{"formula": "LiY4Cr3Sn4", "sg": "P63mc, #186", "xc": "GGA-PBE", "largest spin moment on one atom [μB]": 3.610}
{"formula": "InMn3Al2O9", "sg": "Cmc21", "xc": "r²SCAN", "largest spin moment on one atom [μB]": 3.580}
{"formula": "Lu6Cr6Mn17", "sg": "Fm-3m", "xc": "GGA-PBE", "largest spin moment on one atom [μB]": 2.110}
{"formula": "Ca2Fe2O5", "sg": "Cc, #9", "xc": "r²SCAN", "largest spin moment on one atom [μB]": 3.990, "observed": "Ca2Fe2O5 (Pnma): ordered moment = 4.5 μB (for Fe, 4.2 K)"}
{"formula": "Sr2TiMnO6", "sg": "P4/mmm", "case": "+1.5% shear strain between [110] and [001]", "xc": "LDA", "remark": "not the ground state", "largest spin moment on one atom [μB]": 2.500, "energy relative to the unstrained cell [meV/atom]": 0.944, "shear stress [GPa]": 1.839}
{"formula": "CdMnZnS3", "sg": "Imm2", "case": "+1.5% biaxial strain in the (001) plane, other dimensions held", "xc": "GGA-PBEsol", "largest spin moment on one atom [μB]": 3.944, "energy relative to the unstrained cell [meV/atom]": 3.625, "mean in-plane stress, positive in tension [GPa]": 1.953}
{"formula": "K2AgFeF6", "sg": "Fm-3m", "xc": "PBE+U", "remark": "not the ground state", "largest spin moment on one atom [μB]": 4.342}
{"formula": "V2Ag5O6", "sg": "P-31m, #162", "xc": "PBE+U", "largest spin moment on one atom [μB]": 1.060}